isolated neutral O–Ir atom pair, zero of energy at infinitely separated atoms, lowest electronic state obtained | scalar-relativistic Hartree-Fock (remark: not checked against measurements; lacks spin-orbit coupling, which matters here) | pair potential V(r) at r = 1.4 Å 3.084 eV | pair potential V(r) at r = 1.5 Å 0.694 eV
bare Mo(110), ordered monolayer of the phosphonic acid C6H7O3P (R-PO(OH)2 → RPO3H* + ½ H2, R = phenyl), 4.09 molecules per nm², 2 per cell | BEEF-vdW on rev-vdW-DF2 geometries (remark: this kind of calculation missed its lab check; such changes were mostly too negative) | Φ_coated − Φ_uncoated -2.50 eV
lone Ru adatom at a B step of Ru(0001) whose edge carries W in every third site, the step having a triangular microfacet | DFT-PBEsol (remark: the same calculation in r2SCAN+rVV10 missed its lab check on metal adatoms; the added element's arrangement is assumed) | E_ads(step foot) relative to the gas-phase atom (negative = exothermic) -7.032 eV
clean Si(001)-2×1, with one P atom in the nearest like top site that isn't bonded to the site, reaction AsH3(g) → AsH2* + H* (dissociative adsorption) at the two atoms of one dimer (bare Si and bare Si), 2.36 nm² cell | transition-state theory on rev-vdW-DF2//r²SCAN+rVV10 (remark: r2SCAN+rVV10 missed its lab check on barriers; the adsorbed state is at another site) | log10 k (s⁻¹) for barrier crossing from the adsorbed state, 400 °C 8.5 | log10 k (s⁻¹) for barrier crossing from the adsorbed state, 600 °C 9.5 | log10 k (s⁻¹) for barrier crossing from the adsorbed state, 800 °C 10.1 | log10 k (s⁻¹) for barrier crossing from the adsorbed state, 1000 °C 10.5
wurtzite GaN (space group P63mc), Nb on Ga's site, charge +2 | DFT (r2SCAN) (remark: such values missed their lab check) | initial-state N 1s core-level binding energy shift relative to the pristine crystal, averaged over 3 atoms at 1.9 Å from the defect center (lower value of 2 inequivalent site types at that distance) 1.32 eV | N 1s BE(defective) − BE(pristine), initial state only, single atom, higher-valued of 2 kinds of site at 1.9 Å from the defect centre 1.39 eV | initial-state ΔBE(N 1s) vs. defect-free crystal (single atom at r = 3.2 Å from defect center) 0.91 eV
ordered Hf0.5Zr0.5O2 (space group P-1), In_Hf, ordered phase of the alloy | DD-RSH-CAM | closest indium–oxygen distance, charge state -1 2.10 Å | off-center displacement of In (charge state -1) 0.05 Å
CH3NH2 adsorbed on Hf/N-terminated HfN(100) | rev-vdW-DF2 (remark: this method missed its lab check on binding energies; the program warned about an electronic state) | ΔG_ads (harmonic approximation, 200 °C, 10 Pa) 0.02 eV | ΔG_ads (harmonic approximation, 300 °C, 10 Pa) 0.26 eV | ΔG_ads (harmonic approximation, 400 °C, 10 Pa) 0.50 eV
CHF3 adsorbed on bare bixbyite-structured In2O3(111), molecularly adsorbed at 0.56 per nm² | r²SCAN+rVV10 | Bader charge on the adsorbate (net, positive for electron loss) -0.03 e | vacuum-level change caused by the adsorbate -0.09 eV
fluorinated m-HfO2(-111) slab with 18.3 F atoms per nm² of surface, surface Hf atom (bonded to 4 F and O, and to C of the adsorbate; 0.2 Å below the adsorbate-free surface's top heavy atom) beside reacted InMe3 (split into C2H6In (on F) and CH3 (on Hf)), θ = 0.76 nm⁻² | r²SCAN ΔSCF on r²SCAN+rVV10 geometries (remark: its lab check passed, but had no case like this; the surface is metastable, as it has a lower form; its calibration, in a metal, may not carry over; other products may be lower; less sure for a transition metal in a compound) | binding energy E_b of the hafnium 4f7/2 level with respect to the vacuum level of the surface without adsorbates (calibrated to one measured line) 24.39 eV
clean tungsten (110) surface, reaction Ru(EtCp)2 → C14H17Ru* + H* (by C-H scission; Ru(EtCp)2 = bis(ethylcyclopentadienyl)ruthenium) at a full inhibitor layer of ethanol (bound by EtOH → C2H5O* + ½ H2; 6.7 per nm²), 1.48 nm² periodic slab, gas held at 10 Pa | transition-state theory on r²SCAN+rVV10 (remark: not checked against measurements; an unconfirmed saddle; assumes that the H is carried off; with estimated vibrations) | log₁₀ of the net reaction rate per surface site (s⁻¹) at 150 °C, side reactions ignored -17.3 | log₁₀ of the net reaction rate per surface site (s⁻¹) at 250 °C, side reactions ignored -14.3 | log₁₀ of the net reaction rate per surface site (s⁻¹) at 350 °C, side reactions ignored -12.3
gaseous Ni(CO)3(py), name: tricarbonyl(pyridine)nickel | binary-encounter-Bethe (BEB) theory on Hartree-Fock orbitals with an ωB97M-V threshold (remark: not checked against measurements; its ionization threshold is unsure; Hartree-Fock's electronic state may differ from DFT's) | maximum total electron ionization cross section σ_max 22.4 Å² | electron energy at which the ionization cross section peaks 96 eV
reaction of Co(CH2CHCH2)(CO)3 with SiH2Cl2 to form Co(SiHCl2)(CO)3 and CH3CHCH2 in the gas phase | PW6B95-D3(BJ)//ωB97X-D3(BJ) (remark: not checked against measurements; part of the path wasn't followed, so the barrier may be higher) | enthalpy of the singlet transition state relative to the separated reactants at 298 K 79.7 kJ/mol